1. SnCuSr (#194): HSEsol density of states within about 0.2 eV of the Fermi level 0.555 states/eV per atom, elastic constant C11 69.34 GPa, elastic constant C12 75.32 GPa, elastic constant C13 28.18 GPa, elastic constant C33 56.95 GPa, elastic constant C44 26.47 GPa
2. imiterite (HgAg₂S₂) (#14): PET-OMAD-S (machine-learned potential) shear modulus (Hill average) 14.68 GPa, Young's modulus (Hill average) 40.96 GPa, Poisson's ratio (Hill average) 0.395, longitudinal speed of sound in a polycrystal 3.241 km/s, transverse speed of sound in a polycrystal 1.350 km/s, elastic Debye temperature 168.0 K
3. Sn₂CdO₂Cl₂ (#12): vdW-DF3-opt2 volume 21.1 Å³ per atom
4. FeNaAs₂O₆ (#146): HSE06 (remark: not the ground state) largest spin moment on one atom 4.180 μB
5. CaCd₃O₄ (#65): PBEsol energy of formation -1.59 eV per atom
6. C₁₁H₂₀N₂O₃ (#1), external pressure of 4 GPa: HSE06+D3(BJ) theoretical band gap 6.35 eV
7. AgNiCo₃Nb (#8), Cm ordering, 42% unlike pairs: optPBE-vdW (remark: doubtful: it includes the strain energy of another functional's geometry) energy relative to the R3m order 2.130 meV/atom
8. manganese molybdate (#15): HSE06 (remark: not the ground state) theoretical band gap 2.04 eV